First-principles data

amorphous AlN, reaction Al-N + CH3OH → Al-OCH3 + H-N of one molecule with one Al-N bond, at one 1.9 Å bond picked for a low transition state, with the attacked Al bonded to 4 N, and the leaving N to 5 Al at angles of 85°, 96°, 104° and 133° to the bond by PBE0-D3(BJ) on r²SCAN+rVV10 geometries (remark: not checked against measurements; a learned potential made the glass; other bonds change too; the search is unsure in glasses with a metal) => energy of the molecule beside the bond before it reacts (relative to the free gas and the empty glass) 2.32 eV